Calculated properties

Calculations on the P_Si defect in β-Si₃N₄ (charge 0, spin 1/2, about C1 symmetry, nucleus: N with 1 P at 1.67 Å and 2 Si at 1.74 to 1.76 Å, 1.67 Å from the atom with the most spin) with r2SCAN on HSE06 geometries (remark: this charge is never the stable one) yield a C_Q(¹⁴N) of -2.43 MHz and a N↑ − N↓ in the atom's Voronoi cell of 0.096 electrons.